DFT results

r2SCAN run on amorphous InGaZnO4 (cooled at 3 K/ps), Ga atom (bonded to 5 O; 2.23 Å from the defect) at an O vacancy holding one H (charge -1; as H on metal; the missing O was bonded to 1 In, 1 Ga and 2 Zn; nearest metals Zn at 1.6 Å, Zn at 1.9 Å, Ga at 2.2 Å, In at 2.6 Å and Ga at 3.0 Å) (remark: not checked against measurements; a learned potential made the glass; metals trap two of the electrons, and in HSE06 such forms are almost never as stable as charge +1; without the cell's charged background, about 0.2 eV higher per unit of positive charge; with the core hole its sign may differ) finished: initial-state ΔBE(Ga 1s) vs. the Ga mean in the defect-free film = 0.61 eV, initial-state chemical shift of the Ga 1s XPS binding energy from the same atom's defect-free value = 0.38 eV